Computed values

crystal; space group; functional; result
Pd2AgAu3; P4/mmm, no. 123; r2SCAN meta-GGA; "unscreened plasma energy of free electrons 6.64 eV; least unscreened plasma energy over polarisations 5.99 eV; lowest plasmon 22.18 eV; plasmonic quality −ε1/ε2 at 633 nm 0.57; sunlight absorbed by an opaque piece 33 %; daylight through a 10 nm film 31 %"
C28H38Br2Cu2N2P2PtS2; P-1; r²SCAN+rVV10 shifted to the HSE06 gap; "refractive index at long wavelengths 1.86; electronic permittivity 3.47; refractive index at 589 nm 1.95; birefringence at long wavelengths 0.320; birefringence at 589 nm 0.424; Abbe number 11"
SrCa2Pd2; C2/c; r2SCAN meta-GGA; states at the Fermi level 0.50 per eV per atom
Tl4PbTe3; I4/mcm, no. 140; r²SCAN+rVV10; "hole mass (in the ab plane) 0.28 m_e; hole mass (along c) 0.19 m_e"